Computed values

crystal & space group & case & method & remark & result \\
\hline
amorphous InGaZnO4 generated with a cooling rate of 270 K/ps & - & O atom (neighbours Zn at 2.03 Å (which has 5 O), In at 2.09 Å (4 O), Zn at 2.20 Å (5 O), In at 2.21 Å (6 O); 3.37 Å from the defect) at an O vacancy holding one H (charge 0; as H on metal; the missing O was bonded to 1 In, 1 Ga and 2 Zn; nearest metals Ga at 1.8 Å, Zn at 1.9 Å, Zn at 2.2 Å, In at 2.4 Å and Zn at 3.4 Å) & LAK on r2SCAN geometries & not checked against measurements; a learned potential made the glass; it may ionize in a larger cell; this form is never the stable one in HSE06 & Fermi contact coupling A_iso of ¹⁷O -36.0 MHz; smallest-magnitude principal value of the ¹⁷O hyperfine tensor -27.3 MHz; intermediate-magnitude principal value of the ¹⁷O hyperfine tensor -27.5 MHz; ¹⁷O hyperfine tensor eigenvalue of greatest magnitude -53.4 MHz \\
(101)-oriented alpha-cristobalite SiO2 with 4.9 Q3 Si-OH surface sites per nm² & - & band of the antisymmetric C-H stretch of CH3 bonded to Al (2 modes per cell) at the reacting site after the step O-SiMe3* + AlMe2(OiPr) → O-AlMe(OiPr)* + SiMe4 (earlier: SiMe3(NMe2) binds at O-H and loses NMe2 as HNMe2), computational cell 1.6 nm² in area & DFT (PBEsol) & the product may have lower forms & mean bond distance of the stretching bonds 1.105 Å \\
pristine AlN (10-10) facet & - & C atom (in C5H2F5O2; bonded to O and 2 C, and to N of the surface) of reacted hexafluoroacetylacetone (enol) (split into C5H2F5O2 (on Al and N) and F (on Al)), coverage 1.08 × 10¹⁴ cm⁻² & PBEsol ΔSCF on r2SCAN+rVV10 geometries & not checked against measurements; other products may be lower & C 1s core-level shift vs. gas-phase hexafluoroacetylacetone (reference C bonded to O and 2 C, 1.31, 1.36 and 1.52 Å from its non-H neighbours) -1.23 eV \\
the reaction CN* → C* + N* on Ir(211) precovered with 3.7 CHC per nm² & - & 1.09 nm² cell & optB88-vdW//rev-vdW-DF2 & the same calculation in rev-vdW-DF2 missed its lab check on clean surfaces' barriers; the barrier may be far too high, as the path may not begin at the reactant's lowest pose; the layer rearranges into a higher form than its reference, and a lower one may exist; the search may have missed a lower arrangement of the layer & activation barrier relative to the adsorbed reactant 2.13 eV; reverse Ea relative to isolated adsorbed products 1.42 eV; transition-state destabilisation relative to the clean surface, both energies referenced to the gas (positive = less stable) 1.31 eV \\
BH3(ads) → BH2(ads) + H(ads) on Mo(110) at an O precoverage of 10.7 nm⁻² & - & slab area 1.12 × 10⁻¹⁴ cm² per cell & harmonic transition-state theory on optB88-vdW//rev-vdW-DF2 & the same calculation in rev-vdW-DF2 missed its lab check on clean surfaces' barriers; the layer rearranges into a higher form than its reference, and a lower one may exist; the layer has a lower arrangement that the search missed & log₁₀ of the forward rate constant kf (s⁻¹) at 200 °C 11.7; log₁₀ of the forward rate constant kf (s⁻¹) at 300 °C 12.0; log₁₀ of the forward rate constant kf (s⁻¹) at 400 °C 12.2 \\
bixbyite In2O3 & Ia-3 & Al on In's site next to Al on In's site, charge +1, spin 1/2, on the In site with 6 O at a mean 2.18 Å and the In site with 6 O at a mean 2.19 Å, about C1 symmetry, nucleus: In with 6 O at 2.13 to 2.25 Å, 3.88 Å from the atom with the most spin & DD-PBE0 on HSE06 geometries & the isotropic part lacks core polarization & ¹¹⁵In isotropic hyperfine constant -49.6 MHz; b(¹¹⁵In) (A∥ = a + 2b) 1.86 MHz \\
baddeleyite-type hafnium dioxide & - & substitutional Zr on the Hf site adjacent to substitutional Mg on the Hf site, charge -1, spin 1/2, about C1 symmetry, nucleus: O with 2 Hf at 2.16 to 2.23 Å and 1 Mg at 2.17 Å, with the most spin & r2SCAN on HSE06 geometries & this charge is never the stable one & e²qQ/h for ¹⁷O -13.3 MHz; local spin population from Voronoi analysis 0.773 electrons \\
clean (110) surface of GaSb & - & neutral S atom on Sb's site, slab model with a 1.58 nm² lateral cell & RPBE//r2SCAN+rVV10 & r2SCAN+rVV10 missed its lab check; may include the trapping of the dopant's carrier & E(top layer) − E(layer 6) -0.63 eV; E_seg(6→2), negative = favourable -0.26 eV; E_seg(6→3), negative = favourable 0.03 eV; ΔE(6→4), negative when favorable -0.10 eV \\